Within PET-MAD-S 1.6 (machine-learned potential), orthorhombic Zn2Cd2SeTe3 in #38 is found to have a V/N of 30 A^3/atom.